{"compound": "adsorbate-free Co(0001) surface", "system": "ordered monolayer of the thiol C4H10S (R-SH → RS* + ½ H2, R = butyl), 3.81 molecules per nm², 1 per cell", "method": "rev-vdW-DF2", "remark": "not checked against measurements", "reaction energy per molecule (from the uncoated surface and the gas, negative if favourable) [eV]": -1.99, "reaction energy per area (from the uncoated surface and the gas, negative if favourable) [eV/nm²]": -7.6, "work function of the uncoated surface [eV]": 5.23}
{"compound": "the aqueous cleavage of the Zr-O bond of Zr(OH)2F-OZr(OH)3 (a cluster model of ZrO2) by water", "system": "3 further explicit waters, in pure water, hydrolysis", "method": "ωB97M-V/SMD//B3LYP-D4", "remark": "this method missed its lab check; the change with temperature is unreliable; the metal has fewer neighbors than in many solids, so may react far more easily than its film; the metal may hold too few waters; ωB97M-V's barriers on metals are below measured ones; forms with a further bridge, which can be much lower, were left out", "Gibbs energy barrier at 80 °C (largest rise from the reactants or any minimum reached first) [kJ/mol]": 58.4, "log10 of the Eyring rate per bond in s⁻¹ (80 °C, in pure water)": 4.2, "Gibbs energy barrier at 160 °C (largest rise from the reactants or any minimum reached first) [kJ/mol]": 60.8, "log10 of the Eyring rate per bond in s⁻¹ (160 °C, in pure water)": 5.6}